Computed values

At the r2SCAN+rVV10 level, As₃B₂₁BeSi₃ (P1) shows a crystallographic density D_x of 3.21 g/cm³, an atomisation energy per atom of 5.69 eV per atom and a Fermi-level density of states of 0.042 per eV per atom.
At the HSE06 level, InLiN₄WZn (Pc) shows a formation energy from the elements of -0.33 eV per atom.